We ran DFT-r2SCAN on Ag3In(PO4)2 in No. 12 and found that its avg. Bader vol. (Ag) is 18.3 Å³, its avg. Bader vol. (In) is 11.1 Å³, its avg. Bader vol. (P) is 2.8 Å³ and its avg. Bader vol. (O) is 13.2 Å³.
We ran DFT-r2SCAN on Sc5Rh6Zn in Immm and found that its avg. Bader vol. (Sc) is 9.8 Å³, its avg. Bader vol. (Rh) is 21.5 Å³ and its avg. Bader vol. (Zn) is 13.0 Å³.
When the Fe-Pt-Au compound Fe2Pt9Au in No. 123 is calculated with DFT-r2SCAN, the avg. Bader vol. (Fe) is 9.4 Å³, the avg. Bader vol. (Pt) is 16.2 Å³ and the avg. Bader vol. (Au) is 15.8 Å³.
When AgHf4N3 in R-3m is calculated with DFT-r2SCAN, the avg. Bader vol. (Ag) is 23.4 Å³, the avg. Bader vol. (Hf) is 12.8 Å³ and the avg. Bader vol. (N) is 12.0 Å³.
We ran DFT-r2SCAN on ScZr3N in P21/c and found that its avg. Bader vol. (Sc) is 15.3 Å³, its avg. Bader vol. (Zr) is 23.4 Å³ and its avg. Bader vol. (N) is 12.2 Å³.
We ran DFT-r2SCAN on PrSc3(BO3)4 in C2/c and found that its avg. Bader vol. (Pr) is 17.4 Å³, its avg. Bader vol. (Sc) is 8.4 Å³, its avg. Bader vol. (B) is 1.5 Å³ and its avg. Bader vol. (O) is 14.4 Å³.
When LiNbO3-type lithium osmate in No. 161 is calculated with DFT-r2SCAN, the avg. Bader vol. (Li) is 2.9 Å³, the avg. Bader vol. (Os) is 10.6 Å³ and the avg. Bader vol. (O) is 11.8 Å³.
When lanthanum gallium nitride (La2GaN3) in No. 15 is calculated with DFT-r2SCAN, the avg. Bader vol. (La) is 19.2 Å³, the avg. Bader vol. (Ga) is 9.5 Å³ and the avg. Bader vol. (N) is 15.2 Å³.
We ran DFT-r2SCAN on barium tantalum oxide (Ba3Ta2O8) in No. 166 and found that its avg. Bader vol. (Ba) is 23.9 Å³, its avg. Bader vol. (Ta) is 11.6 Å³ and its avg. Bader vol. (O) is 16.6 Å³.
We ran DFT-r2SCAN on the V-Ni-Ga compound VNi5Ga4 in No. 123 and found that its avg. Bader vol. (V) is 10.4 Å³, its avg. Bader vol. (Ni) is 12.4 Å³ and its avg. Bader vol. (Ga) is 11.8 Å³.
We ran DFT-r2SCAN on yttrium scandium oxide (Y3ScO6) in No. 206 and found that its avg. Bader vol. (Y) is 12.8 Å³, its avg. Bader vol. (Sc) is 8.9 Å³ and its avg. Bader vol. (O) is 15.7 Å³.
When Sr2Pd3 in Immm is calculated with DFT-r2SCAN, the avg. Bader vol. (Sr) is 19.4 Å³ and the avg. Bader vol. (Pd) is 26.0 Å³.
We ran r2SCAN+rVV10 on LaCeN2I in No. 11 and found that its avg. Bader vol. (La) is 22.0 Å³, its avg. Bader vol. (Ce) is 19.8 Å³, its avg. Bader vol. (N) is 16.1 Å³ and its avg. Bader vol. (I) is 48.5 Å³.
When C13H10Br2N2 in No. 15 is calculated with r2SCAN+rVV10, the avg. Bader vol. (C) is 8.8 Å³, the avg. Bader vol. (H) is 6.3 Å³, the avg. Bader vol. (N) is 22.0 Å³ and the avg. Bader vol. (Br) is 37.1 Å³.
When Hf2AlSi3 in Amm2 is calculated with DFT-r2SCAN, the avg. Bader vol. (Hf) is 14.1 Å³, the avg. Bader vol. (Al) is 11.2 Å³ and the avg. Bader vol. (Si) is 19.9 Å³.
We ran DFT-r2SCAN on lithium actinium osmium oxide (Li2Ac3OsO9) in No. 164 and found that its avg. Bader vol. (Li) is 2.7 Å³, its avg. Bader vol. (Ac) is 20.4 Å³, its avg. Bader vol. (Os) is 9.1 Å³ and its avg. Bader vol. (O) is 12.6 Å³.